Computed values

[DFT-r2SCAN] LaYNiIr [Amm2]: ratio of absorption cross-section to particle volume for a small sphere suspended in water at wavelengths of 400 to 700 nm = 14 μm²/μm³, ratio of absorption cross-section to particle volume for a small sphere suspended in water at wavelengths of 700 to 1350 nm = 4.1 μm²/μm³
[DFT-r2SCAN] Ba2PdIn3 [Cm]: ratio of absorption cross-section to particle volume for a small sphere suspended in water at wavelengths of 400 to 700 nm = 20 μm²/μm³, ratio of absorption cross-section to particle volume for a small sphere suspended in water at wavelengths of 700 to 1350 nm = 5.9 μm²/μm³
[DFT-r2SCAN] Zr5Ga2Bi [I4/mcm]: ratio of absorption cross-section to particle volume for a small sphere suspended in water at wavelengths of 400 to 700 nm = 15 μm²/μm³, ratio of absorption cross-section to particle volume for a small sphere suspended in water at wavelengths of 700 to 1350 nm = 7.2 μm²/μm³
[DFT-r2SCAN] Y2ScAl2 [Immm]: ratio of absorption cross-section to particle volume for a small sphere suspended in water at wavelengths of 400 to 700 nm = 25 μm²/μm³, ratio of absorption cross-section to particle volume for a small sphere suspended in water at wavelengths of 700 to 1350 nm = 5.9 μm²/μm³
[DFT-r2SCAN] Pt12AgSb3 [P4/mmm]: ratio of absorption cross-section to particle volume for a small sphere suspended in water at wavelengths of 400 to 700 nm = 9.1 μm²/μm³, ratio of absorption cross-section to particle volume for a small sphere suspended in water at wavelengths of 700 to 1350 nm = 2.9 μm²/μm³
[DFT-r2SCAN] Ba4AgBi3O12 [Im-3m]: ratio of absorption cross-section to particle volume for a small sphere suspended in water at wavelengths of 400 to 700 nm = 13 μm²/μm³, ratio of absorption cross-section to particle volume for a small sphere suspended in water at wavelengths of 700 to 1350 nm = 10 μm²/μm³
[DFT-r2SCAN] BaIrSn2 [Cmcm]: ratio of absorption cross-section to particle volume for a small sphere suspended in water at wavelengths of 400 to 700 nm = 18 μm²/μm³, ratio of absorption cross-section to particle volume for a small sphere suspended in water at wavelengths of 700 to 1350 nm = 9.2 μm²/μm³
[DFT-r2SCAN] AgAu2Sn4 [C2/m]: ratio of absorption cross-section to particle volume for a small sphere suspended in water at wavelengths of 400 to 700 nm = 10 μm²/μm³, ratio of absorption cross-section to particle volume for a small sphere suspended in water at wavelengths of 700 to 1350 nm = 2.7 μm²/μm³
[DFT-r2SCAN] Sc4RuRh [P4/mmm]: ratio of absorption cross-section to particle volume for a small sphere suspended in water at wavelengths of 400 to 700 nm = 17 μm²/μm³, ratio of absorption cross-section to particle volume for a small sphere suspended in water at wavelengths of 700 to 1350 nm = 6.1 μm²/μm³
[DFT-r2SCAN] DyGa3 [R-3m]: ratio of absorption cross-section to particle volume for a small sphere suspended in water at wavelengths of 400 to 700 nm = 10 μm²/μm³, ratio of absorption cross-section to particle volume for a small sphere suspended in water at wavelengths of 700 to 1350 nm = 3.0 μm²/μm³
[r²SCAN+rVV10] La3TeS2 [P-3m1]: ratio of absorption cross-section to particle volume for a small sphere suspended in water at wavelengths of 400 to 700 nm = 30 μm²/μm³, ratio of absorption cross-section to particle volume for a small sphere suspended in water at wavelengths of 700 to 1350 nm = 15 μm²/μm³
[DFT-r2SCAN] Ca5La [P4/mmm]: ratio of absorption cross-section to particle volume for a small sphere suspended in water at wavelengths of 400 to 700 nm = 61 μm²/μm³, ratio of absorption cross-section to particle volume for a small sphere suspended in water at wavelengths of 700 to 1350 nm = 6.3 μm²/μm³
[DFT-r2SCAN] Ca2Pd3PtSn4 [P-4m2]: ratio of absorption cross-section to particle volume for a small sphere suspended in water at wavelengths of 400 to 700 nm = 35 μm²/μm³, ratio of absorption cross-section to particle volume for a small sphere suspended in water at wavelengths of 700 to 1350 nm = 4.0 μm²/μm³
[DFT-r2SCAN] TiPd5Sn [P4/mmm]: ratio of absorption cross-section to particle volume for a small sphere suspended in water at wavelengths of 400 to 700 nm = 9.6 μm²/μm³, ratio of absorption cross-section to particle volume for a small sphere suspended in water at wavelengths of 700 to 1350 nm = 2.2 μm²/μm³
[DFT-r2SCAN] Ca2MgSn [Fm-3m]: ratio of absorption cross-section to particle volume for a small sphere suspended in water at wavelengths of 400 to 700 nm = 15 μm²/μm³, ratio of absorption cross-section to particle volume for a small sphere suspended in water at wavelengths of 700 to 1350 nm = 7.0 μm²/μm³
[DFT-r2SCAN] TiNbIrPt [Pmmm]: ratio of absorption cross-section to particle volume for a small sphere suspended in water at wavelengths of 400 to 700 nm = 11 μm²/μm³, ratio of absorption cross-section to particle volume for a small sphere suspended in water at wavelengths of 700 to 1350 nm = 5.7 μm²/μm³
[r²SCAN+rVV10] Ca4LaSe5 [I4/mmm]: ratio of absorption cross-section to particle volume for a small sphere suspended in water at wavelengths of 400 to 700 nm = 2.4 μm²/μm³, ratio of absorption cross-section to particle volume for a small sphere suspended in water at wavelengths of 700 to 1350 nm = 14 μm²/μm³
[DFT-r2SCAN] Ca2Ag5Al5 [Pmmm]: ratio of absorption cross-section to particle volume for a small sphere suspended in water at wavelengths of 400 to 700 nm = 17 μm²/μm³, ratio of absorption cross-section to particle volume for a small sphere suspended in water at wavelengths of 700 to 1350 nm = 6.9 μm²/μm³
[DFT-r2SCAN] Sc4TiTa3N8 [R-3m]: ratio of absorption cross-section to particle volume for a small sphere suspended in water at wavelengths of 400 to 700 nm = 52 μm²/μm³, ratio of absorption cross-section to particle volume for a small sphere suspended in water at wavelengths of 700 to 1350 nm = 2.5 μm²/μm³
[DFT-r2SCAN] ZrNi2P2 [P-3m1]: ratio of absorption cross-section to particle volume for a small sphere suspended in water at wavelengths of 400 to 700 nm = 15 μm²/μm³, ratio of absorption cross-section to particle volume for a small sphere suspended in water at wavelengths of 700 to 1350 nm = 8.2 μm²/μm³
[DFT-r2SCAN] elemental potassium [Fm-3m]: ratio of absorption cross-section to particle volume for a small sphere suspended in water at wavelengths of 400 to 700 nm = 88 μm²/μm³, ratio of absorption cross-section to particle volume for a small sphere suspended in water at wavelengths of 700 to 1350 nm = 11 μm²/μm³
[r²SCAN+rVV10] BaBi5 [Immm]: ratio of absorption cross-section to particle volume for a small sphere suspended in water at wavelengths of 400 to 700 nm = 15 μm²/μm³, ratio of absorption cross-section to particle volume for a small sphere suspended in water at wavelengths of 700 to 1350 nm = 3.7 μm²/μm³
[DFT-r2SCAN] Pd8AuSn6 [R-3]: ratio of absorption cross-section to particle volume for a small sphere suspended in water at wavelengths of 400 to 700 nm = 23 μm²/μm³, ratio of absorption cross-section to particle volume for a small sphere suspended in water at wavelengths of 700 to 1350 nm = 3.8 μm²/μm³
[DFT-r2SCAN] Mg3Au4Al4 [Immm]: ratio of absorption cross-section to particle volume for a small sphere suspended in water at wavelengths of 400 to 700 nm = 17 μm²/μm³, ratio of absorption cross-section to particle volume for a small sphere suspended in water at wavelengths of 700 to 1350 nm = 2.9 μm²/μm³
[DFT-r2SCAN] YNi3AuB [P6/mmm]: ratio of absorption cross-section to particle volume for a small sphere suspended in water at wavelengths of 400 to 700 nm = 19 μm²/μm³, ratio of absorption cross-section to particle volume for a small sphere suspended in water at wavelengths of 700 to 1350 nm = 5.2 μm²/μm³
[DFT-r2SCAN] La3Au2Zn [P4/mmm]: ratio of absorption cross-section to particle volume for a small sphere suspended in water at wavelengths of 400 to 700 nm = 28 μm²/μm³, ratio of absorption cross-section to particle volume for a small sphere suspended in water at wavelengths of 700 to 1350 nm = 5.9 μm²/μm³
[DFT-r2SCAN] Hf3TiPt2N [Immm]: ratio of absorption cross-section to particle volume for a small sphere suspended in water at wavelengths of 400 to 700 nm = 15 μm²/μm³, ratio of absorption cross-section to particle volume for a small sphere suspended in water at wavelengths of 700 to 1350 nm = 4.5 μm²/μm³
[r²SCAN+rVV10] La4YTe5 [I4/m]: ratio of absorption cross-section to particle volume for a small sphere suspended in water at wavelengths of 400 to 700 nm = 20 μm²/μm³, ratio of absorption cross-section to particle volume for a small sphere suspended in water at wavelengths of 700 to 1350 nm = 23 μm²/μm³
[DFT-r2SCAN] MoCoP2 [P63/mmc]: ratio of absorption cross-section to particle volume for a small sphere suspended in water at wavelengths of 400 to 700 nm = 12 μm²/μm³, ratio of absorption cross-section to particle volume for a small sphere suspended in water at wavelengths of 700 to 1350 nm = 4.3 μm²/μm³
[DFT-r2SCAN] Sc2CuZn [Fm-3m]: ratio of absorption cross-section to particle volume for a small sphere suspended in water at wavelengths of 400 to 700 nm = 20 μm²/μm³, ratio of absorption cross-section to particle volume for a small sphere suspended in water at wavelengths of 700 to 1350 nm = 11 μm²/μm³
[DFT-r2SCAN] Y6Al2CN [Fm-3m]: ratio of absorption cross-section to particle volume for a small sphere suspended in water at wavelengths of 400 to 700 nm = 13 μm²/μm³, ratio of absorption cross-section to particle volume for a small sphere suspended in water at wavelengths of 700 to 1350 nm = 3.1 μm²/μm³
[DFT-r2SCAN] Cr2RuN [R3m]: ratio of absorption cross-section to particle volume for a small sphere suspended in water at wavelengths of 400 to 700 nm = 9.2 μm²/μm³, ratio of absorption cross-section to particle volume for a small sphere suspended in water at wavelengths of 700 to 1350 nm = 3.1 μm²/μm³